Calculated properties

## V_P near the interface of pseudomorphic In0.5Ga0.5P on GaAs(001), z = 3.5 Å into In0.5Ga0.5P, with z = 0 at interface 1, site surrounded by 2 Ga and 2 In nearest neighbours
HSE06 results
remark: one site in one model; this method missed its lab check; includes rebonding
vertical level above valence band of GaAs (charge 0 to -1): 1.40 eV
relaxation energy after the vertical transition (charge 0 to -1): 0.55 eV
vertical level above valence band of GaAs (charge -1 to 0): 0.21 eV
relaxation energy after the vertical transition (charge -1 to 0): 0.63 eV
mass-weighted displacement ΔQ between the charge states (0/-1): 11.3 amu^½ Å